Simulation summary

A H_O center (site 3 of 3) in TlVO3 in No. 57 (1 in every 24 substituted) was studied in r²SCAN, where its total spin moment per cell equals 1 Bohr magnetons and its maximum site-projected spin moment equals 0.611 Bohr magnetons.

Within PBEsol+D3, a N_O center (site 3 of 3) in Mg2Zn3O5 in No. 44 (dopant: N, 20%) (remark: doubtful: the moment doesn't fit the electron count, so bands are partly filled on this k-mesh) is found to have a total spin moment per cell of 0.714 Bohr magnetons and a maximum site-projected spin moment of 0.525 Bohr magnetons.